crystal  symmetry  system  theory  remark  result
Ti2ZrNbO8  No. 21  -  PBE  -  crystallographic density D_x 4.384 g/cc; mean NN distance 1.995 angstrom; unit-cell parameter a 5.550 angstrom; length of lattice vector b 10.03 angstrom; unit cell dimension c 5.548 angstrom; mean separation ⟨d⟩ between titanium and its 6 closest neighbors 2.011 angstrom
AlGaN2  R-3m  -  PBE  -  cell volume per atom 9.1 Å3/atom
In2SSe  -  sheet  revPBE  doubtful  ionisation energy 6.29 eV
germanium nitride  No. 220  neutral interstitial F atom, N-rich limit, 28-atom supercell  SevenNet-l3i5 (machine-learned potential)  -  ΔE_f 1.03 eV
In2CTe  No. 160  -  PBEsol  -  unit-cell parameter a 3.943 angstrom; unit cell dimension c 21.67 angstrom; crystallographic density D_x 6.304 g/cc; mean NN distance 2.359 angstrom; minimum distance between any two atoms 2.170 angstrom
MgZnNF (11-20)  No. 187  5.3 Å thick  HSEsol  -  calculated E_g 2.43 eV
TiMoCoAu  No. 99  -  SevenNet-l3i5 (machine-learned potential)  -  Voigt–Reuss–Hill shear modulus 35.20 GPa; Young's modulus (Voigt–Reuss–Hill average) 98.46 GPa; C11 197.5 GPa; C12 158.1 GPa; C13 149.3 GPa; C33 166.9 GPa
Sn3SiO8  No. 148  -  PBEsol  -  calculated widest DOS gap near the Fermi level E_F 1.288 eV; calculated occupied-unoccupied gap 1.288 eV
In5AlN6  No. 10  -  r2SCAN  -  cell volume per atom 12.0 Å3/atom
magnesium germanium phosphide (110)  No. 122  8.2 Å thick  PBEsol  -  electron affinity χ 4.43 eV
InGa2As3 (110)  No. 36  4.0 Å thick  PBEsol  -  electron affinity χ 3.58 eV
Ta3NbO10  No. 25  W-on-Ta substitution (7-fold site), substitution level 1/6  PBEsol  doubtful  total spin moment m_s of the cell 0.000 μ_B; maximum spin magnetic moment on a single atom 0.000 μ_B
WO2  P63/mmc  sheet, 2 layers  PBE  -  ionisation energy 6.31 eV
nickeline (NiAs)  P63/mmc  (11-20) surface, 5.5 Å film  revPBE  -  average DOS within approximately ±0.4 eV of the Fermi level 0.667 states/eV per atom
Ta2PdS6  No. 12  sheet, thickness 1 layer  LDA  -  cleaving energy 0.32 J/m2
double perovskite BYNO (110)  -  6.0 Å thick  PBE  -  mean NN distance 2.124 angstrom; slab thickness between the outermost nuclei 5.205 angstrom; minimum distance between any two atoms 1.835 angstrom